Calculated properties

## the transition state of the gas-phase ligand exchange VCl4 + SiH3N(CH3)2 → V(N(CH3)2)Cl3 + SiH3Cl, doublet path
ωB97X-D3(BJ) results
V-Cl distance (breaking bond): 2.43 Å
V-Cl Mayer bond order (breaking bond): 0.59
Si-N distance (breaking bond): 1.99 Å
Si-N Mayer bond order (breaking bond): 0.61
V-N distance (forming bond): 1.97 Å
V-N Mayer bond order (forming bond): 0.73